DFT results

crystal, symmetry, case, functional, net spin on the atom (in its Voronoi cell) [electrons]
diamond cubic Si, Fd-3m, "Zn on Si's site next to interstitial O, charge -1, spin 1/2, about Cs symmetry, nucleus: Si with 4 Si at 2.35 to 2.36 Å, 7.27 Å from the atom with the most spin", PBEsol on HSE06 geometries, 0.033